Computed values

| Formula | Symmetry | Functional | Result |
|---|---|---|---|
| rhombohedral BaIrF6 (barium hexafluoroiridate(IV)) | No. 148 | HSE06 | computed smallest valence-to-conduction band separation at the same k-point 2.19 eV |
| LiYZnP2 | P3m1 | r2SCAN | formation energy per atom -1.1 eV per atom |